Within r2SCAN meta-GGA, CoPt2 [Immm] is found to have an average interband ε₂ between 800 and 2500 nm of 55.
Hf2GaAl3 [R-3m] was studied in r2SCAN meta-GGA, where its average interband ε₂ between 800 and 2500 nm equals 37.
Within r2SCAN meta-GGA, LaPtCuGe2 [P4/nmm, #129] is found to have an average interband ε₂ between 800 and 2500 nm of 24.
CuNiRhS4 [Imma] was studied in r2SCAN meta-GGA, where its average interband ε₂ between 800 and 2500 nm equals 19.
RuPt8 [I4/mmm, #139] was studied in r2SCAN meta-GGA, where its average interband ε₂ between 800 and 2500 nm equals 72.
CaLaPd2P2 [P63/mmc, #194] was studied in r2SCAN meta-GGA, where its average interband ε₂ between 800 and 2500 nm equals 14.
Within r2SCAN meta-GGA, Ti4IrN2 [Cmcm] is found to have an average interband ε₂ between 800 and 2500 nm of 35.
Within r2SCAN meta-GGA, HfMnAu4 [P4/mmm, #123] is found to have an average interband ε₂ between 800 and 2500 nm of 24.
Within r2SCAN meta-GGA, Pt12Sn3Bi [P4/mmm, #123] is found to have an average interband ε₂ between 800 and 2500 nm of 20.
Fe3GeTe2 [P63/mmc, #194] was studied in r²SCAN+rVV10, where its average interband ε₂ between 800 and 2500 nm equals 20.
Within r2SCAN meta-GGA, GdNiP [P63/mmc, #194] is found to have an average interband ε₂ between 800 and 2500 nm of 15.
Pd4Cu3In [P4/mmm, #123] was studied in r2SCAN meta-GGA, where its average interband ε₂ between 800 and 2500 nm equals 28.
Within r2SCAN meta-GGA, TaPd5Pt6 [Immm] is found to have an average interband ε₂ between 800 and 2500 nm of 69.
Within r2SCAN meta-GGA, LaY2Rh2 [Cmcm] is found to have an average interband ε₂ between 800 and 2500 nm of 29.
ScAlSn [Cmcm, #63] was studied in r2SCAN meta-GGA, where its average interband ε₂ between 800 and 2500 nm equals 36.
Ca2YPt7P3 [I-4m2] was studied in r2SCAN meta-GGA, where its average interband ε₂ between 800 and 2500 nm equals 32.
Within r2SCAN meta-GGA, ScPd5B [P4/mmm, #123] is found to have an average interband ε₂ between 800 and 2500 nm of 22.
PtAuZn [Amm2, #38] was studied in r2SCAN meta-GGA, where its average interband ε₂ between 800 and 2500 nm equals 31.
Within r2SCAN meta-GGA, ordered Mg0.5Zn1.5Zr [P4/mmm, #123] is found to have an average interband ε₂ between 800 and 2500 nm of 34.
Within r2SCAN meta-GGA, ordered Hf0.5Zr0.5TaSi [I4mm, #107] is found to have an average interband ε₂ between 800 and 2500 nm of 31.
Within r2SCAN meta-GGA, ScNb [P21/m, #11] is found to have an average interband ε₂ between 800 and 2500 nm of 42.
Ca2AuGe2Si [Fmmm, #69] was studied in r2SCAN meta-GGA, where its average interband ε₂ between 800 and 2500 nm equals 18.
Within r²SCAN+rVV10, Y6GeTe3S2 [C2/m, #12] is found to have an average interband ε₂ between 800 and 2500 nm of 12.
Within r2SCAN meta-GGA, Hf2MoRu [P4/mmm] is found to have an average interband ε₂ between 800 and 2500 nm of 27.
Pd3RhSe8 [R-3m, #166] was studied in r²SCAN+rVV10, where its average interband ε₂ between 800 and 2500 nm equals 21.
Within r2SCAN meta-GGA, Nd2Co3Al9 [Cmcm, #63] is found to have an average interband ε₂ between 800 and 2500 nm of 19.
Within r2SCAN meta-GGA, Mg2Pd4Au3 [C2/m] is found to have an average interband ε₂ between 800 and 2500 nm of 32.
HfP2 [P4/nmm, #129] was studied in r2SCAN meta-GGA, where its average interband ε₂ between 800 and 2500 nm equals 16.
V5Mo [P-3m1, #164] was studied in r2SCAN meta-GGA, where its average interband ε₂ between 800 and 2500 nm equals 63.
Within r²SCAN+rVV10, ZrTaTe4 [P-3m1] is found to have an average interband ε₂ between 800 and 2500 nm of 18.
ZnPt3O8 [R-3m, #166] was studied in r²SCAN+rVV10, where its average interband ε₂ between 800 and 2500 nm equals 5.5.
Ca2Au6Al3 [R-3c, #167] was studied in r2SCAN meta-GGA, where its average interband ε₂ between 800 and 2500 nm equals 46.